First-principles data

C solute occupying an interstitial site at a Σ75 (3 -4 0)/(2 -11 10) asymmetric boundary in bcc Mo, θ = 52.2°, MLIP stability rank 11/140 (rank 1 most stable), solute coverage 0.67 atoms/nm²; DFT-r2SCAN (remark: not checked against measurements); segregation energy vs. lowest-energy bulk site in Mo (E_seg < 0: bound) -1.65 eV